First-principles data

Crystal  Symmetry  Case  Functional  Remark  Result
CSe2  P42/mnm  at 4.5 GPa  HSE06+D3  doubtful  hole mass (harmonic mean over directions) 0.470 m_e
Ti₃In  #123  -  HSE06  -  density of states within about 0.2 eV of the Fermi level 0.688 states/eV per atom
Mg₂DyIn₃  #65  -  PBEsol  -  energy of formation -0.34 eV/atom
Cr₃Au₅  #65  at 2 GPa  HSE06  not the ground state  volume 17.1 Å³/atom
Fe₂MnNi  #225  -  rVV10  -  density of states within about 0.2 eV of the Fermi level 2.010 states/eV per atom; mean Fermi velocity 1.474 10⁵ m/s; spin polarisation near the Fermi level -23.28 %; largest spin moment on one atom 2.401 μB
AuSnBi  #166  -  BEEF-vdW  -  energy of formation 0.03 eV/atom
BaLaFeSnO6  Pc  -  PET-OMat-S (machine-learned potential)  not the ground state  shear modulus (Hill average) 66.95 GPa; Young's modulus (Hill average) 173.6 GPa; Poisson's ratio (Hill average) 0.296; longitudinal speed of sound in a polycrystal 5.902 km/s; transverse speed of sound in a polycrystal 3.175 km/s; elastic Debye temperature 441.4 K
CsScS2  P63/mmc  at 2 GPa  HSE06  -  calculated band gap 2.62 eV
InPTe  #12  -  rev-vdW-DF2  without LO-TO splitting  top optical phonon 330 cm-1
HfV₂WO₁₀  #75  -  HSE06  -  calculated band gap 2.45 eV
TiFeN  #129  spins up-up-down-down  rVV10  -  density of states within about 0.4 eV of the Fermi level 0.776 states/eV per atom; largest spin moment on one atom 1.652 μB; energy relative to the parallel start 136.8 meV per Fe atom
Y4CGe2  I4/mmm  -  SevenNet-l3i5 (machine-learned potential)  -  shear modulus (Hill average) 36.85 GPa; Young's modulus (Hill average) 94.45 GPa; elastic constant C11 155.2 GPa; elastic constant C12 24.73 GPa; elastic constant C13 34.80 GPa; elastic constant C33 149.0 GPa
hcp aluminum  -  +1.8% shear strain between [0001] and [11-20]  SevenNet-l3i5 (machine-learned potential)  -  energy relative to the unstrained cell 0.229 meV/atom; shear stress 0.243 GPa
C3Se8  P-1  -  r²SCAN+rVV10  -  energy of formation 0.37 eV/atom
Cs₂InCl₅  #123  -  r²SCAN  -  energy of formation -1.92 eV/atom
PbGe₃Te₄  #160  at 2 GPa  HSE06  -  volume 28.7 Å³/atom